amorphous SiO2 with an areal fluorine density of 4.1 atoms/nm², etch step (*O)SiF3 + *Si-F → *O-*Si + SiF4(g) (SiF4 leaving, with a neighbour's F; once the site has reacted with 2 HF), at the Si that starts bonded to F at 1.56, F at 1.57, F at 1.57 and O at 1.60 Å, whose 1.60 Å bond breaks, 1.45 nm² cell by r²SCAN+rVV10 (remark: one edge is a state of the slab's back; one patch of a glass that a learned potential made; one site of one small amorphous model; the surface is metastable, as it has a lower form) => position of the slab's highest filled level prior to reaction, with the vacuum level set to zero -8.70 eV, lowest unoccupied level of the slab relative to the vacuum level before reaction -2.14 eV, E_HOMO − E_vac of the slab (after the step, any gaseous product desorbed) -8.64 eV